DFT results

With HSE06+D3, we obtain for monoclinic WMoS4 [No. 7] a lattice constant a of 6.525 Å, a lattice constant b of 6.284 Å, a lattice constant c of 5.442 Å, a density of 6.324 g/cm³, a mean distance to the nearest neighbour of 2.384 Å and a β of the conventional cell of 106.2 °.
Calculations on neutral interstitial Hf in rhombohedral MgY2HfO6 [No. 146] (40-atom host supercell) with TPSSh yield a computed widest gap near the Fermi level of 3.757 eV and a computed gap between filled and empty levels of 0.938 eV.
With PET-OMat-S (machine-learned potential), we obtain for the (10-10) surface of Zr2N [P-3m1] (14.1 Å film) a surface energy of 1.87 J/m2.
With PET-OMAD-S (machine-learned potential), we obtain for a neutral vacant Ta site (site 1 of 2) in triclinic Ta3Nb5P8 [No. 1] (32-atom cell, chemical potentials of the pure elements) a formation energy of 3.68 eV.
Calculations on a Mn-for-Mo substitution in D019 MoCo3 (1-in-6 replacement) with PBEsol yield a substitution energy of 0.88 eV.
With r2SCAN, we obtain for the (110) surface plane of monoclinic Mn2VS4 [No. 12] (9.2-Å-thick slab) a mean distance to the nearest neighbour of 2.354 Å, a distance between the film's outermost nuclei of 9.126 Å and a shortest distance between two atoms of 2.279 Å.
Calculations on the (010) surface plane of orthorhombic ScNbCo2Sb2 [No. 31] (8.4-Å-thick slab) with HSE06 yield a mean distance to the nearest neighbour of 2.447 Å, a distance between the film's outermost nuclei of 6.681 Å and a shortest distance between two atoms of 2.259 Å.
Calculations on the (100) surface of In3P2As [C2] (6.3 Å film) with PBEsol yield a surface energy of 0.68 J/m2.
With rVV10, we obtain for monoclinic Hf3Zr2S6Te4 [No. 8] a formation energy of -1.31 eV/atom.
Calculations on hexagonal ZrPtZn [No. 189] with r2SCAN yield a density of 11.19 g/cm³, a mean distance to the nearest neighbour of 2.685 Å, a lattice constant a of 7.183 Å, a lattice constant c of 3.503 Å and a mean distance from Zn to its 4 nearest neighbours of 2.631 Å.
With LDA, we obtain for the (10-10) surface of In2Sn7 [P-31m] (14.8 Å film) (remark: doubtful: it includes the strain energy of another functional's geometry) a surface energy of 0.56 J/m2.
Calculations on trigonal Ni5Cu7 [No. 156] with BLYP yield a density of states within about 0.4 eV of the Fermi level of 0.887 states/eV per atom, a spin polarisation near the Fermi level of -37.61 % and a largest spin moment on one atom of 0.482 μB.
With r2SCAN, we obtain for trigonal Ba3SrSi8 [No. 164] a volume of 25.1 Å³/atom.
With LDA, we obtain for hexagonal PbBrI [No. 189] a hole mass (harmonic mean over directions) of 0.660 m_e.
With r2SCAN, we obtain for triclinic Sr2Ca3Pd2 [No. 2] a density of states within about 0.4 eV of the Fermi level of 0.547 states/eV per atom.
With r2SCAN+rVV10, we obtain for the (110) surface plane of cubic MgRuCoGe [No. 216] (14.6-Å-thick slab) a density of states within about 0.2 eV of the Fermi level of 0.628 states/eV per atom.
Calculations on the (100) surface of PtNi3Al4 [I4/mmm] (10.3 Å film) with BEEF-vdW yield a work function of 4.97 eV.
Calculations on the (010) surface of Sc2Ni2Si [C2/c] (10.0 Å film) with vdW-DF3-opt2 (remark: doubtful: it includes the strain energy of another functional's geometry) yield a surface energy of 1.91 J/m2.
With r2SCAN+rVV10, we obtain for cubic CaHF [No. 216] a computed band gap of 5.07 eV.
With r2SCAN, we obtain for monoclinic Nb2W4PtAl [No. 6] a volume of 16.1 Å³/atom.
Calculations on neutral interstitial Pt in tetragonal YPtAu2 [No. 119] (36-atom host supercell) with HSE06 yield a density of states within about 0.4 eV of the Fermi level of 0.280 states/eV per atom.
With rVV10, we obtain for HfZr2S2Te3Se [Cm] a lattice constant a of 14.74 Å, a lattice constant b of 3.874 Å, a lattice constant c of 9.425 Å, a density of 5.738 g/cm³, a mean distance to the nearest neighbour of 2.702 Å and a β of the conventional cell of 107.5 °.
Calculations on monoclinic RbK2SnSb3 [No. 8] with SevenNet-l3i5 (machine-learned potential) yield a bulk modulus of 12 GPa.
Calculations on the (100) surface of Tl2MnSiSe4 [I-42m] (11.9 Å film) with HSE06 (remark: not the ground state) yield an electron affinity of 4.93 eV.
Calculations on trigonal BaGa2Ge2 [No. 164] with TM yield a computed band gap of 0.00 eV.
With HSE06, we obtain for a Ni-for-Cr substitution (site 1 of 3) in trigonal Cr3HfTi2N6 [No. 156] (1-in-12 replacement) a density of states within about 0.4 eV of the Fermi level of 0.172 states/eV per atom, a spin polarisation near the Fermi level of -10.46 %, a net spin moment of the cell of 31.25 μB and a largest spin moment on one atom of 2.609 μB.
Calculations on Mg substituting for Ag in Ba5Ag [P4/mmm] (1 in 4) with r2SCAN+SOC (remark: doubtful: it includes the strain energy of another functional's geometry) yield a substitution energy of 0.51 eV.
Calculations on the (10-10) surface plane of hexagonal La2Zn6Ge3 [No. 189] (19.7-Å-thick slab) with HSEsol yield a work function of 3.20 eV.
Calculations on hexagonal Ni3In [No. 194] with LDA yield a density of states within about 0.4 eV of the Fermi level of 1.358 states/eV per atom and a largest spin moment on one atom of 0.000 μB.
Calculations on a neutral Sr vacancy (site 3 of 7) in BaSr15 [P4/mmm] (32-atom cell, Sr-rich) with HSE06 (remark: doubtful: it includes the strain energy of another functional's geometry) yield a formation energy of 1.08 eV.
Calculations on the (010) surface plane of monoclinic Cd2HgSe2Te [No. 8] (6.6-Å-thick slab) with HSE06 yield a surface energy of 0.25 J/m2.
With PBEsol, we obtain for neutral interstitial H in triclinic CsH2N [No. 1] (52-atom cell, chemical potentials of the pure elements) (remark: doubtful: the cell isn't fully relaxed) a formation energy of 0.22 eV.